amorphous InGaZnO4 of low density (5.53 g/cm³), O atom (bonded to 2 In and 1 Zn; 3.81 Å from the defect) at an O vacancy holding one H (charge -1; as H on metal; the missing O was bonded to 2 In, 1 Ga and 1 Zn; nearest metals Zn at 1.6 Å, In at 2.0 Å, In at 2.7 Å, Ga at 3.3 Å and Zn at 3.4 Å)
functional: r²SCAN
remark: not checked against measurements; a learned potential made the glass; metals trap two of the electrons, and in HSE06 such forms are almost never as stable as charge +1; includes a lasting rearrangement of the glass; without the cell's charged background, about 0.2 eV higher per unit of positive charge; with the core hole its sign may differ
O 1s BE shift (initial state only) vs. mean O BE of the defect-free film: -0.26 eV
O 1s binding energy shift in the initial-state approximation, relative to the same atom without the defect: -0.26 eV